{"formula": "VMoAs4", "sg": "Cm", "xc": "BEEF-vdW", "computed energy band gap [eV]": 0.0}
{"formula": "AlNbO4", "sg": "P2/c", "case": "(001) slab, 12.2 Å film", "xc": "HSE03", "computed energy band gap [eV]": 4.1}
{"formula": "Fe5Ir", "sg": "Cmmm", "case": "(010) slab, 8.6 Å film", "xc": "r2SCAN", "computed energy band gap [eV]": 0.0}
{"formula": "WMo2S6", "sg": "Cm", "case": "2D slab, 4 layers", "xc": "rVV10", "computed energy band gap [eV]": 0.8}